Computed values

CaGe4O10Sr [P1, #1] was studied in rigid-ion Morse (force field) (remark: doubtful), where its aggregate shear-wave velocity V_S equals 3.191 km s⁻¹ and its Debye temperature from elastic wave velocities equals 464.2 K. Within HISS, AlAuSSe [Cm, #8] is found to have an aggregate shear-wave velocity V_S of 2.135 km s⁻¹ and a Debye temperature from elastic wave velocities of 259.0 K. Co6GaGeSc8 [I4/mmm, #139] was studied in MACE-MPA-0 (machine-learned potential), where its aggregate shear-wave velocity V_S equals 2.863 km s⁻¹ and its Debye temperature from elastic wave velocities equals 377.2 K. Within DFT (r2SCAN), COTi2 [P4/mmm, #123] is found to have an aggregate shear-wave velocity V_S of 5.768 km s⁻¹ and a Debye temperature from elastic wave velocities of 885.3 K. Within EAM (force field), Ag7AuCu [P312, #149] is found to have an aggregate shear-wave velocity V_S of 1.747 km s⁻¹ and a Debye temperature from elastic wave velocities of 230.0 K. Within SevenNet-l3i5 (machine-learned potential), CoNi5V2 [I4/mmm, #139] is found to have an aggregate shear-wave velocity V_S of 2.871 km s⁻¹ and a Debye temperature from elastic wave velocities of 430.5 K. Se2TeZr3 [R32, #155] was studied in optPBE-vdW, where its aggregate shear-wave velocity V_S equals 2.992 km s⁻¹ and its Debye temperature from elastic wave velocities equals 353.2 K. InMg4Ti [Amm2, #38] was studied in SevenNet-l3i5 (machine-learned potential), where its aggregate shear-wave velocity V_S equals 1.808 km s⁻¹ and its Debye temperature from elastic wave velocities equals 217.4 K. Al8CoMn3Ni4 [I4/mmm, #139] was studied in rVV10, where its aggregate shear-wave velocity V_S equals 3.529 km s⁻¹ and its Debye temperature from elastic wave velocities equals 507.5 K. Sr3Zn6Ga3PbGe2 [Fmm2] was studied in PET-OMAD-S (machine-learned potential), where its aggregate shear-wave velocity V_S equals 2.158 km s⁻¹ and its Debye temperature from elastic wave velocities equals 260.8 K. Cu3Ta3Ti [P-6m2, #187] was studied in PET-OMAD-S (machine-learned potential), where its aggregate shear-wave velocity V_S equals 2.458 km s⁻¹ and its Debye temperature from elastic wave velocities equals 333.7 K. Within MACE-MPA-0 (machine-learned potential), As3Fe2Pt2SbZr4 [C2, #5] is found to have an aggregate shear-wave velocity V_S of 2.383 km s⁻¹ and a Debye temperature from elastic wave velocities of 300.7 K. Ag3AuSb4Sn4 [P-43m, #215] was studied in DFT (PBEsol), where its aggregate shear-wave velocity V_S equals 0.778 km s⁻¹ and its Debye temperature from elastic wave velocities equals 89.85 K. BrCClN2Pb2 [Cm, #8] was studied in PET-OMAD-S (machine-learned potential), where its aggregate shear-wave velocity V_S equals 1.453 km s⁻¹ and its Debye temperature from elastic wave velocities equals 173.2 K. Cd3AlGa2As3Se3 [Cm] was studied in PET-OMat-S (machine-learned potential), where its aggregate shear-wave velocity V_S equals 2.233 km s⁻¹ and its Debye temperature from elastic wave velocities equals 248.6 K. Within PET-OMat-S (machine-learned potential), ScPdCu2Ni2 [Imm2] is found to have an aggregate shear-wave velocity V_S of 2.805 km s⁻¹ and a Debye temperature from elastic wave velocities of 394.0 K.